Q: What does r2SCAN+U+rVV10 give for monoclinic MnSO3·3H2O(10-1) (terminated by H (out of OH), with OH, OH, S, O (out of OH), H, O, Mn, OH2, O, O, OH2, Mn, O, H, OH, S, OH, OH, OH, OH, S, OH and H beneath, from the bulk band edges)?
A: The electron affinity is 1.03 eV.

Task: estimate the r2SCAN result for Y2Mo3Si4(001) (P2_1/c, No. 14) (Y-terminated, with 2 Si beneath).
Answer: WF 3.38 eV

Task: estimate the HSE06 result for a complex of a H interstitial and a Mg-on-Hf substitution (H_i–Mg_Hf) in ordered Hf0.5Zr0.5O2 (Pc, No. 7) (an ordered alloy) (remark: the host may rearrange around Mg_Hf–H_i(+2); a lower state of Mg_Hf–H_i(+2) may be missing; the host may rearrange around Mg_Hf(+1); a lower state of Mg_Hf(+1) may be missing).
Answer: E_bind (Mg_Hf^1+ + H_i^1+ -> (Mg_Hf–H_i)^2+, > 0 is attractive) 0.60 eV

Task: estimate the r2SCAN result for Sc2(SeO3)2(SeO4) (P2_1/c, No. 14).
Answer: E_hull 0.0 meV/atom, cohesive energy (E_coh) 4.78 eV per atom and mass per unit volume 3.66 g/cm³

Task: estimate the PBE0 result for Hf on La's site next to interstitial H in hexagonal La2O3 (P-3m1) (remark: a level of Hf_La–H_i(-1) may be missing; a level of Hf_La–H_i(-2) may be missing).
Answer: charge-state transition level (2-/1-) referenced to the VBM 5.55 eV

Task: estimate the r2SCAN result for Lu on Hf's site next to Nb on Hf's site in monoclinic HfO2 (P21/c).
Answer: lowest obtained energy ΔE_min at 4.54 Å defect spacing and charge 0, measured from the closest-pair configuration 0.17 eV

Task: estimate the r2SCAN+rVV10 result for a random alloy of Cu2CdGeTe0.4Se3.6 (I-42m, No. 121).
Answer: average Cu–Te nearest-neighbor distance 2.53 angstrom, average Cu–Se nearest-neighbor distance 2.40 angstrom, average Cd–Te nearest-neighbor distance 2.79 angstrom, average Cd–Se nearest-neighbor distance 2.65 angstrom, average Ge–Te nearest-neighbor distance 2.58 angstrom and average Ge–Se nearest-neighbor distance 2.41 angstrom

Task: estimate the r2SCAN with HSE06 band edges result for magnesium germanium nitride (Cm, No. 8).
Answer: Fermi-level limit for hole doping measured upward from the top of the valence band 0.87 eV and n-type doping limit below the CBM 0.42 eV

Task: estimate the r2SCAN with HSE06 band edges result for a Cl-on-O substitution (ClO) in MgSn2O5 (Cmcm, No. 63) (site 8f at 0 0.05 0.12, in the growth that favours it most) (remark: further charges may be stable).
Answer: formation energy at the VBM for charge state +1 -1.40 eV and formation energy at the VBM for charge state -1 6.32 eV

Q: What does r2SCAN+rVV10 give for Sr4As2O(103) (I4/mmm, No. 139) (terminated by a half layer of Sr, with As beneath)?
A: The E_surf is 0.88 J m-2.

Task: estimate the HSE06 result for Ba5Bi3(0001) (P6_3/mcm, No. 193) (terminated by a half layer of Ba, with Ba3Bi3 beneath, from the bulk band edges).
Answer: electron affinity 1.96 eV

Q: What does r2SCAN give for AgMgO2(010) (Cmmm, No. 65) (O-terminated, with 2 Mg beneath)?
A: The WF is 5.08 eV.

Q: What does r2SCAN give for a neutral missing Sn atom (VSn) in niggliite (PtSn) (Sn-rich)?
A: The unrelaxed defect formation energy is 2.56 eV and the change in net magnetisation is 0.0 μB.

Q: What does r2SCAN give for a self-trapped hole in Ba5Si2N6 (P212121)?
A: The self-trapping energy EST is 0.23 eV, the level position above the VBM is 0.66 eV and the strain energy of the distorted lattice is 0.43 eV.

Task: estimate the r2SCAN with HSE06 band edges result for S on In's site in cubic ZnIn2S4 (Fd-3m) (in the growth that favours it most).
Answer: formation energy for EF in the middle of the band gap 2.28 eV

Q: What does r2SCAN with HSE06 band edges give for a La-on-Li antisite (LaLi) in Li5La5Si4N12 (P-4b2, No. 117) (site 8i at 0.12 0.29 0.14, in the growth that favours it most) (remark: further charges may be stable)?
A: The formation energy at the VBM for charge state +2 is -3.20 eV.